Computed values

Formula; Space group; System; Method; Remark; Result
β-Si3N4(0001) with 6.0 NH2 and 6.0 NH per nm²; -; "etch step (*N)2(*NH)Zr(NH2) + HCl(g) → (*N)2(*NH)ZrCl + NH3(g) (HCl replacing NH2; Zr in place of the reacting Si atom; the site also has a dative bond to *NH), 1.50 nm² cell"; r2SCAN+rVV10; -; ZPE contribution to the overall reaction energy (reactants and products both separated) 0.12 eV
methylated amorphous SiO₂ with 2.8 Si-CH₃/nm² and 1.4 OH/nm² (model of SiOCH); -; hexamethyldisilazane adsorbed, 1.45 nm² supercell; transition-state theory on rev-vdW-DF2//r2SCAN+rVV10; "not checked against measurements; one patch of a glass that a learned potential made; the slab may have a lower form"; "molecular desorption activation energy from the local Arrhenius slope at 250 °C 0.85 eV; log10 k_des (k_des in s⁻¹) for desorption of the intact molecule at 150 °C 8.6; log10 k_des (k_des in s⁻¹) for desorption of the intact molecule at 250 °C 10.6; log10 k_des (k_des in s⁻¹) for desorption of the intact molecule at 350 °C 11.9; log10 k_des (k_des in s⁻¹) for desorption of the intact molecule at 450 °C 12.8"
surface reaction CH₃NH₂_ads → CH₃NH_ads + H_ads on RhAl(110), Al/Rh termination; -; -; RPBE//rev-vdW-DF2; not checked against measurements; ΔEr (each adsorbed species calculated separately) 0.19 eV
the gas-phase reaction W(CO)5(PH3) → W(CO)5 + PH3; -; -; CCSD(T)//PBE0-D3(BJ); -; bond dissociation enthalpy at 298 K 163.1 kJ mol⁻¹
reaction IrOBr₃(g) + e⁻ → IrBr₃⁺(g) + O(g) + 2e⁻; -; -; r2SCAN-D4//ωB97X-D3(BJ); "not checked against measurements; a ground state's spin is unsure"; thermochemical onset at 0 K 13.12 eV
clean Mo(110) vs. amorphous SiO₂ with 4.1 OH/nm²; -; "initial uptake of tricarbonyl(trimethylenemethane)ruthenium after the inhibitor ethanol (100 Pa; a layer with a one-molecule gap in each cell wherever it stays), precursor gas at 10 Pa"; transition-state theory on rev-vdW-DF2//r2SCAN+rVV10 (no better than guessing on published processes); "this method missed its lab check on sticking probabilities; first steps on ideal surfaces, not a film's selectivity; one patch of a glass that a learned potential made; the reference surface relaxed to a lower form; the slab has a lower form; this approach missed its lab check on selectivity; uptake on Mo(110) is rough"; log10 of the uptake rate ratio of Mo(110) to SiO₂ at 150 °C -5.9
L12 Al3Sc; Pm-3m; Re on Al's site; DFT (r2SCAN); not checked against measurements; "V_rel -1.1 Å3; biaxial strain coefficient of the defect formation energy ((001) plane, tensile positive), lowest value over all orientations -4 meV/%; maximum dE_f/dε over defect orientations for biaxial tensile strain in the (001) plane 38 meV/%; minimum ∂E_form/∂ε over orientations, uniaxial tension along [100] with lateral relaxation -19 meV/%; strain sensitivity of the defect formation energy under [100] uniaxial tensile stress, signed maximum over orientations 16 meV/%"
layered hexagonal AlN alloyed with Sc (41.7% of the cation sublattice), flat layers imposed; -; film constrained in plane to the (0001) net of the wurtzite phase, equibiaxial strain -3%, alloy modeled by one Al₂₈Sc₂₀N₄₈ SQS; DFT (r2SCAN); not checked against measurements; energy relative to the wz film 417.1 meV per formula unit
substitutional fluorine impurity (F_O) in an amorphous oxide of In and Zn in the atomic ratio 1:3; -; O site with initial bond lengths O–Zn = 1.93, 1.96, 2.19 Å and O–In = 2.17 Å; hybrid DFT (HSE06); "a learned potential made the glass; not checked against measurements; one site in one model"; transition level (1+/1-) below Ec -0.93 eV
zincblende GaAs; -; lithium substitutional on gallium, 1×10²⁰ cm⁻³ of defects in the -2 charge state, neglecting phonon-carrier scattering; HSE06 (partly with r2SCAN force constants) + T-matrix and Boltzmann transport; "the same calculation in r2SCAN missed its lab check on dopants that give free carriers; the defect's scattering is probably a little low; the change in the bonds probably reaches beyond the atoms calculated; from a small supercell, whose images affect the defect strongly"; "loss of lattice thermal conductivity (LTC) at 300 K 45 %; increase in thermal resistivity at 300 K 18 m K/kW"
reaction of [Hf(HO₂)(O₂)(OH)₃(H₂O)]²⁻ with H₂O₂ in water to give [Hf(HO₂)₂(O₂)(OH)₂]²⁻ plus 2 H₂O; -; ligand, in any protonation state: peroxide; PBE0-D3(BJ)/SMD//B3LYP-D4 with no outer waters; not checked against measurements, and ωB97M-V/SMD's mean absolute error on binding constants is 8.1 log units; log K at 25 °C 4.0
Mo(HCl)NCl2 adsorbed on Mo/N-terminated β-Mo2N(001); -; -; RPBE//rev-vdW-DF2; "the same calculation in rev-vdW-DF2 missed its lab check; a bond is so stretched that an adsorbate may be little more than its pieces"; formation energy relative to Mo(s), HCl(g), NH₃(g) and H₂(g) -1.67 eV